| crystal | space group | theory | remark | result |
|---|---|---|---|---|
| Cs2SnGe3O9 | P6_3/m | r2SCAN | - | stiffness coefficient c11 121 GPa; stiffness coefficient c12 34.4 GPa; stiffness coefficient c13 50.3 GPa; stiffness coefficient c33 154 GPa; stiffness coefficient c44 36.5 GPa |
| C24H10Cl4N2 | C2/c | r²SCAN+rVV10 | - | C 2p electron count per atom (filled states) 2.6; carbon 2p band centre (filled states only, valence band top at zero) -5.36 eV; H 1s electron count per atom (filled states) 0.7; hydrogen 1s band centre (filled states only, valence band top at zero) -6.15 eV; N 2p electron count per atom (filled states) 3.5; nitrogen 2p band centre (filled states only, valence band top at zero) -4.24 eV |
| Rb2BiPaO6 | Fm-3m | r2SCAN | - | avg. Bader vol. (Rb) 21.7 Å3; avg. Bader vol. (Bi) 12.8 Å3; avg. Bader vol. (Pa) 15.4 Å3; avg. Bader vol. (O) 14.5 Å3 |
| Cs2LiCuCl6 | I4/mmm | r²SCAN+rVV10 | - | m* of holes parallel to the (001) plane 3.7 m_0; hole effective mass along c 1.8 m_0 |
| YAg5Te4 | Immm | r²SCAN+rVV10 | elastically unstable | stiffness coefficient c44 7.5 GPa; stiffness coefficient c55 5.0 GPa; stiffness coefficient c66 -2.7 GPa |
| MnTeS | F-43m | r2SCAN | - | splitting between the top valence band and the next same-spin band 0.00 eV |
| YAg4Au | F-43m | r2SCAN | - | stiffness coefficient c11 138 GPa; stiffness coefficient c12 83.9 GPa; stiffness coefficient c44 28.8 GPa |
| CrRh2Pd | R-3m | r2SCAN | - | orbital-resolved DOS at E_F for Cr 3d (eV⁻¹ per Cr atom) 0.55; orbital-resolved DOS at E_F for Rh 4d (eV⁻¹ per Rh atom) 0.86; orbital-resolved DOS at E_F for Pd 4d (eV⁻¹ per Pd atom) 0.92 |
| Ba3BiI3 | Pm-3m | r²SCAN+rVV10 | - | valence-band separation E_v1 − E_v2 0.00 eV |
| Hf4Co2Zn5 | P2/m | r2SCAN | - | maximum spin moment within an atomic sphere 0.65 μ_B |
| Ta4WGeB2 | I4/mcm | r2SCAN | - | mean imaginary dielectric constant ε₂ due to interband transitions at wavelengths of 800 to 2500 nm 39 |
| Ag2CuF6 | P21/c | r²SCAN+U | - | distance to the convex hull 57 meV/atom; ρ 4.94 g/cm^3 |
| C6H16Br4N2Pb | P21/c | r²SCAN+rVV10 | - | K/μ 3.86; longitudinal sound velocity 2.62 km/s; sound velocity v_T (shear mode) 1.15 km/s; v_m 1.30 km/s; T_D 164 K; amorphous limit of the lattice thermal conductivity 0.49 W/mK |
| ordered Hg0.5Zn0.5Se | Pmn2_1 | r²SCAN with spin–orbit coupling | - | r2SCAN band gap with spin-orbit coupling 0.31 eV |
| Zr6Co2Ir | Immm | r2SCAN | - | net magnetization 0.00 μB/atom |
| Ba2AlPuS5 | Cmc2_1 | r²SCAN+rVV10 | - | effective hole mass parallel to a 2.6 m_0; hole effective mass along c 15 m_0 |
| Zn5Al7 | Pmm2 | r2SCAN | - | avg. Bader vol. (Zn) 16.5 Å3; avg. Bader vol. (Al) 14.6 Å3 |
| Ba2MnTaO6 | Pnma | r²SCAN+U | - | stiffness coefficient c44 99.9 GPa; stiffness coefficient c55 65.7 GPa; stiffness coefficient c66 108 GPa |
| ScFeRuP2 | I-4m2 | r2SCAN | - | bulk modulus K 193 GPa |
| TiPd5Cu4 | P4/mmm | r2SCAN | - | avg. Bader vol. (Ti) 9.2 Å3; avg. Bader vol. (Pd) 16.5 Å3; avg. Bader vol. (Cu) 11.3 Å3 |
| NaInCr2O8·2H2O | C2/m | r2SCAN | - | stiffness coefficient c46 3.9 GPa |
| Li2NpPuF8 | I-4 | r2SCAN | - | cell volume per atom 13.3 Å³ per atom |
| Zr2Pd3Zn | P4mm | r2SCAN | - | real part ε_1 of the complex permittivity for 633 nm light 9.2; imaginary relative permittivity (2nk) at 633 nm 17 |
| Ir5Ga2Si | Pbam | r2SCAN | - | orbital-resolved DOS at E_F for Ir 5d (eV⁻¹ per Ir atom) 0.40; orbital-resolved DOS at E_F for Ga 4s (eV⁻¹ per Ga atom) 0.013; orbital-resolved DOS at E_F for Ga 4p (eV⁻¹ per Ga atom) 0.049; orbital-resolved DOS at E_F for Si 3p (eV⁻¹ per Si atom) 0.067 |